First-principles data

RbBaSb (space group P63/mmc), (0001) surface; r2SCAN; surface energy σ 0.29 J m⁻²
Ni$_6$TiO$_8$ (space group Fm$\bar{3}$m, No. 225); r2SCAN+U+rVV10; shear modulus 93 GPa; Young modulus 239 GPa